{"formula": "Ba2ScGaO4F2", "sg": "I4/mmm", "xc": "GGA-PBE", "remark": "doubtful: it includes the strain energy of another functional's geometry", "E_mix (ref. BaGaO₂F and BaScO₂F, both P4/mmm) [meV/atom]": -24.09}